DFT results

According to HSE12s, a neutral vacancy on the Fe sublattice in Fe2NbBa3O9 (P-3m1) (periodic cell with 30 atoms) has a total spin moment per cell of 10 Bohr magnetons and a maximum site-projected spin moment of 3.908 Bohr magnetons.

At the r2SCAN+D3(BJ) level, a neutral vacancy on the Cd sublattice (site 1 of 4) in Cd7S5Se2 (I-4m2) (periodic cell with 28 atoms) shows a total spin moment per cell of 1.964 Bohr magnetons and a maximum site-projected spin moment of 0.330 Bohr magnetons.

At the DFT (r2SCAN) level, Sn substituting for Ga in GaCsS3 (P21/c) (substituted fraction x = 1/8) shows a total spin moment per cell of 1 Bohr magnetons and a maximum site-projected spin moment of 0.173 Bohr magnetons.

At the hybrid DFT (HSE06) level, Hf substituting for Lu in LuF3 (Pm-3m) (substituted fraction x = 1/8) (remark: doubtful) shows a total spin moment per cell of 1 Bohr magnetons.

According to DFT-PBEsol, a neutral vacancy on the O sublattice (next to 1 Mn and 2 Ti) in MnTiO4 (Cccm) (periodic cell with 36 atoms) has a total spin moment per cell of 18 Bohr magnetons and a maximum site-projected spin moment of 2.990 Bohr magnetons.

According to HISS, Cd substituting for Co (14-fold site) in Co4N (Pm-3m) (3.12% Cd) has a total spin moment per cell of 55.15 Bohr magnetons and a maximum site-projected spin moment of 2.173 Bohr magnetons.

At the DFT (r2SCAN) level, S substituting for N in CdCsN3O6 (R3) (x_S = 16.7%) shows a total spin moment per cell of 1 Bohr magnetons and a maximum site-projected spin moment of 0.175 Bohr magnetons.

At the DFT (LDA) level, Mg substituting for Si (site 1 of 2) in α-Si3N4 (substituted fraction x = 1/12) (remark: doubtful: the moment doesn't fit the electron count, so bands are partly filled on this k-mesh) shows a total spin moment per cell of 1.775 Bohr magnetons and a maximum site-projected spin moment of 0.359 Bohr magnetons.